Computed values

PBE+D3(BJ) run on trigonal WTiS3Se in P3m1, No. 156 finished: E_form = -1.02 eV/atom